Simulation summary

Calculations on the (010) surface of La2WMoC3 (Cm) (8.5 Å film) with r²SCAN yield a mean distance to the nearest neighbour of 2.162 Å, a distance between the film's outermost nuclei of 7.058 Å and a shortest distance between two atoms of 1.982 Å.
With r²SCAN, we obtain for GaNi2V (110) (P4/mmm) (film 5.6 angstroms in thickness) a mean distance to the nearest neighbour of 2.421 Å, a distance between the film's outermost nuclei of 4.337 Å and a shortest distance between two atoms of 2.368 Å.
With r²SCAN, we obtain for BaCoLa2 (11-20) (R-3m) (film 8.1 angstroms in thickness) a mean distance to the nearest neighbour of 3.011 Å, a distance between the film's outermost nuclei of 7.343 Å and a shortest distance between two atoms of 2.575 Å.
With r²SCAN, we obtain for LaN2 (110) (Fm-3m) (film 4.1 angstroms in thickness) a mean distance to the nearest neighbour of 1.635 Å, a distance between the film's outermost nuclei of 1.846 Å and a shortest distance between two atoms of 1.285 Å.